First-principles data

compound & symmetry & functional & result \\
\hline
ThGa3N & P4/nmm & r2SCAN & D_calc 7.61 g/cc; E_compound − E_competing phases 29 meV atom⁻¹; E_coh per atom 4.58 eV atom⁻¹; DOS at the Fermi level 0.37 per eV per atom \\
Pd4SrNa & Cmmm & LDA & D_calc 7.75 g/cc; DOS at the Fermi level 0.49 per eV per atom \\